First-principles data

[transition-state theory on rev-vdW-DF2//r2SCAN+rVV10 (no better than guessing on published processes)] clean (100) surface of copper in comparison with amorphous SiO2 bearing 4.1 OH per square nanometer, initial uptake of HfCl4 with no inhibitor, 10 Pa precursor partial pressure (remark: this method missed its lab check on sticking probabilities; first steps on ideal surfaces, not a film's selectivity; one patch of a glass that a learned potential made; the limits are for a further step that takes 1 s or no time; the slab has a lower form; this approach missed its lab check on selectivity; uptake on Cu(100) may be too high): minimum log10 ratio of the uptake rate on Cu(100) to that on SiO2 at 150 °C = -6.5, minimum log10 ratio of the uptake rate on Cu(100) to that on SiO2 at 250 °C = -7.9, minimum log10 ratio of the uptake rate on Cu(100) to that on SiO2 at 350 °C = -8.5, upper limit of the common logarithm of the uptake rate on Cu(100) divided by that on SiO2, 150 °C = 0.1, upper limit of the common logarithm of the uptake rate on Cu(100) divided by that on SiO2, 250 °C = 0.4, upper limit of the common logarithm of the uptake rate on Cu(100) divided by that on SiO2, 350 °C = 1.0